Calculated properties

DD-PBE0 on HSE06 geometries predicts that a pair made of B at the Si position and interstitial Cu (B$_{Si}$–Cu$_{i}$) in alpha-quartz silica (charge -1, spin 1/2, about C2 symmetry) (remark: this charge is never the stable one) has a net spin on all the B atoms of 0.00 electrons, a net spin on all the Cu atoms of 0.33 electrons, a net spin on all the O atoms of 0.42 electrons and a net spin on all the Si atoms of 0.25 electrons.